DFT results

Calculations on Al2CuPt2 [P3m1, trigonal] with hybrid DFT (HSE06) (remark: without LO-TO splitting) yield a top zone-centre optical mode of 351 1/cm.